Computed values

Calculations on NbTaO5 (Cc, #9) with r²SCAN shifted to the HSE06 gap yield an onset of direct absorption at 1 per μm of 4.44 eV, a computed onset above band gap of 0.13 eV, an onset of direct absorption at 10 per μm of 4.82 eV, a direct absorption at 589 nm of 0.00 per μm and an efficiency of an ideal solar cell 0.5 μm thick by direct absorption of 0.0 %.
Calculations on BaGaB4O8(OH)·H2O (P-1) with r2SCAN yield a mean Bader charge (Ba) of 1.71 e, a mean Bader charge (Ga) of 2.03 e, a mean Bader charge (H) of 0.63 e, a mean Bader charge (B) of 2.42 e and a mean Bader charge (O) of -1.53 e.